second transition state in the aqueous cleavage of the Al-N bond of AlCl2(H2O)-NHAl(OH)2(H2O) (a cluster model of AlN) by H2O2 (keeping its O-O bond), 3 further explicit waters, etchant at 1 mol/L, a path on which the metal first binds the new group; at this point: Al-N breaks; B3LYP-D4/C-PCM; Al-N distance (bond to the leaving group): 3.080 Å; magnitude of the imaginary frequency: 107 cm-1
the transition state in the aqueous cleavage of the Al-N bond of Al(OH)F(H2O)-NHAl(OH)2(H2O) (a cluster model of AlN) by water, 3 further explicit waters, in pure water, hydrolysis; at this point: Al-N breaks; B3LYP-D4/C-PCM; Al-N distance (bond to the leaving group): 2.886 Å; magnitude of the imaginary frequency: 98 cm-1
the transition state in the aqueous cleavage of the Al-N bond of AlCl2(H2O)-NH2 (a cluster model of AlN) by OH⁻, 3 further explicit waters, etchant at 1 mol/L, hydrolysis; at this point: Al-N breaks; B3LYP-D4/C-PCM; Al-N distance (bond to the leaving group): 2.974 Å; magnitude of the imaginary frequency: 98 cm-1
the reactant complex of the gas-phase ligand exchange SiH(N(CH3)2)3 + AlCl3 → SiHCl(N(CH3)2)2 + Al(N(CH3)2)Cl2, singlet; ωB97X-D3(BJ); Al-N distance (bond that the reaction forms): 1.96 Å; Al-N Mayer bond order (bond that the reaction forms): 0.65